First-principles data

Crystal  Space group  Functional  Volume [Å3/atom]
strontium titanium ruthenium oxide Sr2TiRuO6  P4/mmm  DFT (PBEsol)  11.8